Within DFT (r2SCAN), BaIr in contact with a-HfO2 (remark: a learned potential made the glass) is found to have a Φ_m,vac (separated metal slab) of 2.33 eV and an unrelaxed W_sep of 2.15 J/m2.
Within r2SCAN+rVV10 with HSE06 band edges, a SmRh(100) contact on BaSrTi2O6(110) [perovskite (100)] (remark: this method failed a lab check: a barrier's change between two metals on one substrate; 4f levels left out) is found to have a Schottky barrier height for electrons of 0.0958 eV and a Schottky barrier height for holes of 3.21 eV.